Computed values

Task: estimate the ωB97M-V//ωB97X-D3(BJ) result for bond cleavage in gaseous BiF4⁻ yielding BiF3⁻ and a neutral F atom (remark: not checked against measurements).
Answer: dissociation energy at 0 K 4.75 eV

Q: What does r²SCAN give for O-site Te (Te_{O}) in monoclinic ZrO2 (most favourable atomic arrangement for each defect charge) (remark: not checked against measurements)?
A: The transition level above valence band (0/-1) is 4.08 eV, the pressure coefficient of the transition level's height above the valence band (0/-1) is 16 meV/GPa and the pressure coefficient of the transition level's depth below the conduction band (0/-1) is -16 meV/GPa.

Task: estimate the HSE06 on r²SCAN+rVV10 geometries result for a 5-layer stack of MoS2 in AbA BcB AbA BaB CbC stacking (sites labeled bottom to top, uppercase for anions and lowercase for cations) (remark: not checked against measurements).
Answer: valence band maximum relative to the vacuum above (at Γ) -5.692 eV, share of the valence band maximum on layer 1 from the bottom 9 %, share of the valence band maximum on layer 2 from the bottom 37 %, share of the valence band maximum on layer 3 from the bottom 35 %, share of the valence band maximum on layer 4 from the bottom 16 % and share of the valence band maximum on layer 5 from the bottom 3 %

Q: What does optB88-vdW//rev-vdW-DF2 give for RuCp2 adsorbed on Ru(0001) precovered with 10.1 O per nm² (surface cell area 1.59 nm²) (remark: the same calculation in rev-vdW-DF2 missed its lab check on clean surfaces; includes a transfer of charge that depends on the cell, and is probably overstated; it binds differently on the clean surface)?
A: The change in adsorption energy from the clean surface (positive if weaker) is 0.04 eV.

Q: What does ωB97M-V//ωB97X-D3(BJ) give for the gas-phase dissociation Hf(NMe2)3(OEt)⁺ → Hf(NMe2)3⁺ + OEt (remark: not checked against measurements; a structure keeps a stray imaginary mode)?
A: The dissociation energy at 0 K is 3.53 eV.

Q: What does r²SCAN give for an O atom (bonded to 2 Ga and 1 Zn; 2.53 Å from the defect) at an O vacancy holding one H (charge +1; as H on metal; the missing O was bonded to 3 In and 1 Ga; nearest metals In at 2.1 Å, Ga at 2.2 Å, In at 2.3 Å, In at 2.7 Å and Zn at 3.0 Å) in non-crystalline In–Ga–Zn oxide with [In]:[Ga]:[Zn] = 4:1:1 (remark: not checked against measurements; a learned potential made the glass; without the cell's charged background, about 0.2 eV higher per unit of positive charge; with the core hole its sign may differ)?
A: The initial-state O 1s binding-energy shift (relative to its element's mean in the defect-free film) is 0.22 eV and the initial-state O 1s binding-energy shift (relative to the same atom without the defect) is 0.30 eV.

Q: What does DD-r²SCAN give for the C vacancy (V_{C}) in 4H-SiC (quasi-cubic C site, spin moment 0 μB in charge state +2 and 1 μB in charge state +1)?
A: The mass-weighted displacement ΔQ between the charge states (+2/+1) is 1.61 amu^½ Å and the largest displacement of an atom between the charge states (+2/+1) is 0.17 Å.

Task: estimate the ωB97M-V//PBE0-D3(BJ) result for the gas-phase reaction AlH2(Me-amd) → AlH(Me-amd) + H (Me-amd: N,N'-dimethylacetamidinate) (remark: not checked against measurements).
Answer: reaction enthalpy at 298 K 375.3 kJ/mol

Task: estimate the DD-RSH-CAM result for Al-site Zn (Zn_{Al}) in ordered Sc0.125Al0.875N (#8) (alloy with ordered site occupancy, 2a crystallographic site with 4 adjacent nitrogen atoms, 1.91 Å away on average) (remark: a lower state may be missing; a further charge may be stable; this method missed its lab check).
Answer: lowest stable charge -1 e

Q: What does HSE06 + Boltzmann transport with a constant mean free path give for B2 C1 Ir2 La1 (#139) (crystal structure from r2SCAN) (remark: not checked against measurements)?
A: The transverse orbital magnetoresistance Δρ/ρ (averaged over three axes, with field times mean free path at 100 T nm) is 0.93 %, the transverse orbital magnetoresistance Δρ/ρ (averaged over three axes, with field times mean free path at 1000 T nm) is 21 %, the longitudinal orbital magnetoresistance Δρ/ρ (averaged over three axes, with field times mean free path at 100 T nm) is 0.40 % and the longitudinal orbital magnetoresistance Δρ/ρ (averaged over three axes, with field times mean free path at 1000 T nm) is 9.3 %.

Q: What does PBE0-D3(BJ)//ωB97X-D3(BJ) give for gas-phase negative ion formation via e⁻ + FCO → CO + F⁻ (remark: not checked against measurements)?
A: The thermochemical threshold energy at 0 K is -1.42 eV.

Q: What does r²SCAN give for one impact of a neutral 6.8 eV Xe atom on uncovered Pt(111) substrate (snapshot at maximum force on the projectile, 45° off normal, 0 K slab, initial line of flight 1.08 and 1.87 Å from two outermost-layer Pt atoms) (remark: not checked against measurements; one trajectory, not a mean)?
A: The potential energy (relative to the slab at rest and the projectile far away) is 2.86 eV.

Task: estimate the PBEsol ΔSCF on HSE06 geometries result for a Si atom (bonded to 4 Si at 2.36 to 2.37 Å; 6.0 Å into the Si0.5Ge0.5 from the Si0.5Ge0.5/SiO2 interface at the channel's lower face) in a stack of HfO2 with an interfacial layer of SiO2 on Si0.5Ge0.5(001) strained to match silicon (remark: atoms' shifts narrowly missed their lab check; one small model of the interface; the alloy is an ordered stand-in; the frozen core made Si's shifts 12% too large in test molecules).
Answer: core-level Si 2p binding-energy shift (relative to the mean line inside the Si0.5Ge0.5) 0.02 eV, initial-state part of the Si 2p shift (relative to the mean line inside the Si0.5Ge0.5) -0.06 eV and final-state (screening) part of the Si 2p shift (relative to the mean line inside the Si0.5Ge0.5) 0.08 eV

Q: What does one-shot HSE06 on r²SCAN+rVV10 orbitals and geometries give for a free-standing Hf0.5Zr0.5O2 slab (parent phase: monoclinic P21/c, orientation: (010), cation layers: 6) (Hf and Zr alternating plane by plane, 2 surface O swapped one-for-one for NH on each side of a cell of area 27 Å²) (remark: this method missed its lab check; sensitive to the arrangement of H; the k-mesh can miss a band edge)?
A: The ionisation energy (from the bulk band edge, mean of both faces) is 6.57 eV.

Q: What does r²SCAN+rVV10 give for Lu,Ta co-doped antipolar orthorhombic Pbca HfO2 with 3.12% Lu and 3.12% Ta on the cation sites (fully relaxed Hf30LuTaO64 supercell, one special quasi-random structure) (remark: not checked against measurements)?
A: The energy relative to the polar Pca21 phase is -20.0 meV per formula unit.

Q: What does RPBE//rev-vdW-DF2 give for the bond-breaking step that turns adsorbed CH2NH into adsorbed CHNH plus hydrogen adatom on Co/Si-terminated CoSi2(110) (remark: not checked against measurements)?
A: The reaction energy (each species adsorbed separately) is 0.26 eV.